Computed values

## Cs2CdS2O6 (R-3m)
BLYP results
wavenumber of the lowest-lying optical phonon at the Brillouin zone centre (negative if imaginary): 73.93 cm⁻¹

## wurtzite magnesia (P6_3mc), under biaxial strain of +2% in the (10-10) plane
PET-OMAD-S (machine-learned potential) results
wavenumber of the lowest-lying optical phonon at the Brillouin zone centre (negative if imaginary): 169.6 cm⁻¹

## carbon, freestanding sheet, +0.5% in-plane uniaxial strain perpendicular to the shortest lattice vector
GFN1-xTB (tight binding) results
wavenumber of the lowest-lying optical phonon at the Brillouin zone centre (negative if imaginary): 769.3 cm⁻¹

## LiOH (P4/nmm), -0.8% uniaxial strain along [110]
r²SCAN+D3(BJ) results
wavenumber of the lowest-lying optical phonon at the Brillouin zone centre (negative if imaginary): 291.2 cm⁻¹
one-third of the trace of the high-frequency dielectric tensor: 2.247
directionally averaged long-wavelength refractive index: 1.499
measured: unstrained LiOH (tetragonal, P4/nmm): refractive index = 1.46 (at 589 nm, single value for anisotropic crystal)